Simulation summary

At the DFT-r2SCAN level, an interstitial silver atom in cubic CdZn3Se4 (space group P-43m, No. 215) (remark: may include the filling of a band) shows a binding energy of an extra silver atom to the host lattice of -2.58 eV.
According to r2SCAN+rVV10, an interstitial silver atom in monoclinic Na2CdGe2Se6 (space group Cc, No. 9) (remark: may include the filling of a band) has a binding energy of an extra silver atom to the host lattice of -1.21 eV.
According to DFT-r2SCAN, interstitial Ag in Ruddlesden-Popper Ba2ZrO4 (space group I4/mmm) (remark: may include the filling of a band) has a binding energy of an extra silver atom to the host lattice of -4.89 eV.
At the DFT-r2SCAN level, interstitial Ag in Al2GeO5 (space group Pnnm) shows a binding energy of an extra silver atom to the host lattice of -2.77 eV, a volume change on inserting one Ag atom of 3.8 Å³ and a total magnetic moment of the cell with one extra Ag atom relative to the pristine cell of 1 μ_B.